First-principles data

Q: What does MACE-MPA-0 (machine-learned potential) give for SnSi4C5 [I-4]?
A: The lowest Γ-point phonon frequency excluding acoustic modes (imaginary reported as negative) is 203.1 cm⁻¹.

Task: estimate the PW91 result for Hg2MgN2 [P-3m1, #164].
Answer: lowest Γ-point phonon frequency excluding acoustic modes (imaginary reported as negative) 60.74 cm⁻¹

Task: estimate the DFT (PBE) result for wurtzite MgO (+1% biaxial strain parallel to (10-10)).
Answer: lowest Γ-point phonon frequency excluding acoustic modes (imaginary reported as negative) 181.5 cm⁻¹ and ⟨ε∞⟩ 2.990
When unstrained MgO (Fm-3m) is measured, the electronic permittivity is 2.95 (square of refractive index).

Q: What does PET-OMat-S (machine-learned potential) give for AlCuAg [P3m1, #156]?
A: The lowest Γ-point phonon frequency excluding acoustic modes (imaginary reported as negative) is 88.01 cm⁻¹.

Q: What does PET-OMat-S (machine-learned potential) give for NiReS4 [P2/m] (remark: doubtful: it relaxed to a cell whose proportions differ from the given one's by over 8%)?
A: The lowest Γ-point phonon frequency excluding acoustic modes (imaginary reported as negative) is 118.6 cm⁻¹.

Task: estimate the PET-OMAD-S (machine-learned potential) result for Ti2HfCN2 [P3m1, #156].
Answer: lowest Γ-point phonon frequency excluding acoustic modes (imaginary reported as negative) 144.3 cm⁻¹

Task: estimate the DFT (PBEsol) result for ZrPb2GeO6 [Amm2, #38] (-2.4% biaxial strain parallel to (100)).
Answer: lowest Γ-point phonon frequency excluding acoustic modes (imaginary reported as negative) 35.80 cm⁻¹, ⟨ε∞⟩ 6.100 and n_avg (long-wavelength limit, mean over directions) 2.470

Task: estimate the DFT (PBEsol) result for a two-dimensional structure of GeSSe.
Answer: lowest Γ-point phonon frequency excluding acoustic modes (imaginary reported as negative) 119.4 cm⁻¹

Task: estimate the PET-OMat-S (machine-learned potential) result for PtCrTi2 [Fm-3m, #225].
Answer: lowest Γ-point phonon frequency excluding acoustic modes (imaginary reported as negative) 191.4 cm⁻¹

Task: estimate the PET-MAD-S 1.6 (machine-learned potential) result for Na4BN2Cl [P4/mmm].
Answer: lowest Γ-point phonon frequency excluding acoustic modes (imaginary reported as negative) 94.25 cm⁻¹

Task: estimate the MACE-MPA-0 (machine-learned potential) result for MgGe2TeO6 [Fm-3m, #225].
Answer: lowest Γ-point phonon frequency excluding acoustic modes (imaginary reported as negative) -262.5 cm⁻¹

Q: What does DFT-LDA give for Ag2S [Cmcm, #63]?
A: The lowest Γ-point phonon frequency excluding acoustic modes (imaginary reported as negative) is 36.44 cm⁻¹.

Task: estimate the AM05 result for CsCl-type SiRu [Pm-3m, #221] (+0.8% biaxial strain parallel to (001)).
Answer: lowest Γ-point phonon frequency excluding acoustic modes (imaginary reported as negative) 239.0 cm⁻¹

Q: What does MACE-MPA-0 (machine-learned potential) give for AlGa2N3 [P6_3mc, #186]?
A: The lowest Γ-point phonon frequency excluding acoustic modes (imaginary reported as negative) is 75.84 cm⁻¹.

Q: What does DFT (PBE) give for AlGa2P2As [P3m1, #156]?
A: The lowest Γ-point phonon frequency excluding acoustic modes (imaginary reported as negative) is 63.89 cm⁻¹.

Q: What does DFT (PBE) give for NbHfN2 [P4/mmm, #123]?
A: The lowest Γ-point phonon frequency excluding acoustic modes (imaginary reported as negative) is 99.60 cm⁻¹.